Formula, Space group, System, Method, Remark, Result
hafnon (HfSiO4), -, cadmium substituting for silicon (Cd_Si), DD-RSH-CAM, this charge state isn't settled, "distance from the Cd atom to its nearest neighbour, O (charge +4) 2.18 Å; displacement of the Cd atom from the lattice site (charge +4) 1.45 Å; distance from the Cd atom to its nearest neighbour, O (charge +3) 2.00 Å; displacement of the Cd atom from the lattice site (charge +3) 1.76 Å; distance from the Cd atom to its nearest neighbour, O (charge +1) 1.96 Å; displacement of the Cd atom from the lattice site (charge +1) 1.38 Å"
ZrSiO4, I41/amd, cadmium substituting for zirconium (Cd_Zr), HSE06, this charge state isn't settled, "distance from the Cd atom to its nearest neighbour, O (charge +2) 2.05 Å; displacement of the Cd atom from the lattice site (charge +2) 0.37 Å; distance from the Cd atom to its nearest neighbour, O (charge 0) 2.15 Å; displacement of the Cd atom from the lattice site (charge 0) 0.24 Å; distance from the Cd atom to its nearest neighbour, O (charge -2) 2.23 Å; displacement of the Cd atom from the lattice site (charge -2) 0.00 Å"